Calculated properties

With r2SCAN, we obtain for SnTi4PN2 (space group P-6m2) a Sn-site Vzz of -27.0 ×10²¹ V/m², an asymmetry parameter of the electric field gradient at Sn of 0.00, a P-site Vzz of -2.76 ×10²¹ V/m², an asymmetry parameter of the electric field gradient at P of 0.00, a N-site Vzz of -0.06 ×10²¹ V/m² and an asymmetry parameter of the electric field gradient at N of 0.00.

Calculations on Sn2PdRuTa2 (space group I-42d) with r2SCAN yield a Ta-site Vzz of -9.25 ×10²¹ V/m², an asymmetry parameter of the electric field gradient at Ta of 0.82, a magnitude of CQ(Ta) of 709 MHz, a position of the highest-frequency peak in the tantalum NQR spectrum of 141 MHz, a Ru-site Vzz of 1.15 ×10²¹ V/m² and an asymmetry parameter of the electric field gradient at Ru of 0.00.